GdHI2 (P63/mmc) / r²SCAN+rVV10 shifted to the HSE06 gap / direct absorption edge (α = 1 μm⁻¹) 3.95 eV / theoretical E_onset − E_g 0.25 eV / direct absorption edge (α = 10 μm⁻¹) 4.57 eV / α_dir(589 nm) 0.00 per μm / ideal solar cell efficiency for a 0.5 μm thick absorber with direct absorption only 0.1 %